Formula & Symmetry & Theory & Remark & Result \\
\hline
BaLa2Te3 & P-3m1 & r²SCAN+rVV10 & - & interband ε2 (3 eV) 1.8; interband ε2 (5 eV) 8.7 \\
Pd$_{3}$PtAl$_{3}$Ge & R3 & r²SCAN & - & resistivity times mean free path along worst axis 20.2 ×10⁻¹⁶ Ω m² \\
Ni2FePdO6 & R3 & r²SCAN+U & - & field gradient Vzz (Fe) 2.13 ×10²¹ V/m²; field gradient's asymmetry (Fe) 0.00 \\
Cs3KTl2H6 & P-3m1 & r²SCAN+rVV10 & - & mean Bader charge (Cs) 0.77 e; mean Bader charge (K) 0.77 e; mean Bader charge (Tl) 0.10 e; mean Bader charge (H) -0.54 e \\
NpCoGe & P$\bar{1}$ & r²SCAN & - & resistivity times mean free path along worst axis 37.5 ×10⁻¹⁶ Ω m²; spin polarisation of current -31 % \\
BiPd2F11 & I4/mcm & r²SCAN shifted to the HSE06 gap & - & refractive index at 589 nm (across c) 2.06; refractive index at 589 nm (along c) 2.00 \\
C$_{32}$H$_{30}$N$_{10}$O$_{4}$S$_{2}$ & P$\bar{1}$ & r²SCAN+rVV10 shifted to the HSE06 gap & - & onset of direct absorption at 1 per μm 3.03 eV; calculated onset above band gap 0.04 eV; onset of direct absorption at 10 per μm 3.47 eV; direct absorption at 589 nm 0.00 per μm; efficiency of an ideal solar cell 0.5 μm thick by direct absorption 2.7 % \\
Hf2NbMo3 & R-3m & r²SCAN & metallic, and in good metals electrons carry most of the heat & electronic thermal conductivity by Wiedemann Franz at 300 K 49 W/(m K); bulk over shear modulus 2.78; longitudinal sound speed 5.05 km/s; transverse sound speed 2.49 km/s; mean sound speed 2.79 km/s; Debye temperature 315 K; minimum lattice thermal conductivity 0.80 W/(m K) \\
Y$_{2}$In$_{3}$PuTe$_{6}$ & C2/m & r²SCAN+rVV10 & - & sizes of spin moments (with spin-orbit coupling, Pu) 4.83 μB \\
Sc$_{6}$Ga$_{2}$CO & Fm$\bar{3}$m & r²SCAN & - & electrons per atom (filled shells, Sc 3d) 1.8; band centre from the Fermi level (filled shells, Sc 3d) -2.31 eV; electrons per atom (filled shells, Ga 4s) 1.3; band centre from the Fermi level (filled shells, Ga 4s) -6.65 eV; electrons per atom (filled shells, Ga 4p) 2.9; band centre from the Fermi level (filled shells, Ga 4p) -2.07 eV \\
La$_{4}$Pt$_{3}$ & R$\bar{3}$c & r²SCAN & - & calculated band gap with spin-orbit coupling 0.00 eV \\
Au$_{4}$In & Imma & r²SCAN & - & reflectance (450 nm) 66 %; reflectance (550 nm) 69 %; reflectance (633 nm) 73 %; reflectance (650 nm) 73 % \\